We ran B2GP-PLYP-D3(BJ)//ωB97X-D3(BJ) on the gas-phase dissociative electron attachment e⁻ + ZnHEt → ZnEt⁻ + H (remark: not checked against measurements) and found that its thermochemical onset at 0 K is 2.48 eV.
When the gas-phase dissociative electron attachment e⁻ + MoOCl(OiPr) → MoOCl + OiPr⁻ is calculated with ωB97M-V//ωB97X-D3(BJ) (remark: not checked against measurements), the thermochemical onset at 0 K is 2.47 eV.
We ran CCSD(T)//ωB97X-D3(BJ) on dissociative electron attachment to gas-phase WH2 yielding H⁻ and WH (remark: not checked against measurements) and found that its thermochemical onset at 0 K is 2.09 eV.
When the gas-phase dissociative electron attachment e⁻ + AlMe2(OPh) → AlMe(OPh) + CH3⁻ is calculated with ωB97M-V//ωB97X-D3(BJ) (remark: not checked against measurements), the thermochemical onset at 0 K is 3.61 eV.
We ran PBE0-D3(BJ)//ωB97X-D3(BJ) on the gas-phase dissociative ionization e⁻ + AlCl2(NEt2) → AlCl(NEt2) + Cl⁺ + 2 e⁻ (remark: not checked against measurements) and found that its thermochemical onset at 0 K is 17.93 eV.
When dissociative electron attachment to gas-phase IrHCl yielding H⁻ and IrCl is calculated with CCSD(T)//ωB97X-D3(BJ) (remark: not checked against measurements), the thermochemical onset at 0 K is 2.20 eV.
We ran r2SCAN-D4//ωB97X-D3(BJ) on the gas-phase dissociative electron attachment e⁻ + Se(OH)(OEt) → Se(OH) + OEt⁻ (remark: not checked against measurements) and found that its thermochemical onset at 0 K is 0.76 eV.
When the electron-attachment-induced fragmentation of vapor-phase SnF3 into SnF2⁻ and neutral F is calculated with ωB97M-V//ωB97X-D3(BJ) (remark: not checked against measurements), the thermochemical onset at 0 K is 1.50 eV.